DFT results

Formula & Symmetry & System & Theory & Result \\
\hline
SrSbAsO$_6$ & P312 & - & DD-r2SCANH & calculated largest energy gap near the Fermi level 6.710 eV; calculated energy of the lowest unoccupied state relative to the highest occupied state 6.710 eV \\
InSc$_6$N$_7$ & R$\bar{3}$ & $\mathrm{H_{i}}^{0}$ defect, 28-atom simulation cell & r²SCAN & maximum host-atom displacement 0.137 angstrom \\
Cu$_2$ScLuO$_2$Se$_2$ & P4mm & - & GGA-PBEsol & cell volume per atom 14.9 Å^3/atom \\
Zn$_3$CoMg$_2$ & R$\bar{3}$m & $\mathrm{Mg_{Zn}}^{0}$ defect, 24-atom simulation cell & WC & density of states N(E) averaged over approximately E$_F$ ± 0.4 eV 0.467 states/eV per atom \\